| crystal | symmetry | case | method | remark | result |
|---|---|---|---|---|---|
| In<sub>6</sub>As<sub>5</sub>N | P31m | tin dopant on an indium site (site 2 of 3), 1 in 18 | r2SCAN | - | unit-cell edge length a 7.252 Å; unit-cell parameter c 6.841 Å; ⟨d<sub>NN</sub>⟩ at the dopant site 2.167 Å; relative variation of the volume per atom 0.409 % |
| Al<sub>2</sub>NbTi<sub>3</sub>C<sub>2</sub> | P3m1 | neutral vacant titanium site (site 2 of 3), 32-atom cell, from the pure elements | PBE | - | E<sub>f</sub> 5.65 eV |
| Zn<sub>5</sub>MgS<sub>4</sub>Te<sub>2</sub> | P3m1 | nitrogen dopant on a sulfur site (site 1 of 4), 8.33% N | PBEsol | doubtful | total spin magnetic moment of the cell 0.250 μ_B; max. atomic spin moment m<sub>s</sub> 0.040 μ_B |
| rutile TiO<sub>2</sub> | - | bismuth dopant on a titanium site, 1 in 8 | PBE | doubtful: it includes the strain energy of another functional's geometry | ΔE<sub>sub</sub> 7.85 eV |